isolated neutral Cl–Ir diatomic system, lowest state found, classical two-body scattering using the repulsive portion of V(R), COM collision energy
functional: scalar-relativistic PBE0
remark: not checked against measurements
elastic momentum-transfer cross section Qm at 100 eV: 4.01 Å²
elastic momentum-transfer cross section Qm at 300 eV: 2.58 Å²
elastic momentum-transfer cross section Qm at 1000 eV: 1.41 Å²
elastic momentum-transfer cross section Qm at 3000 eV: 0.727 Å²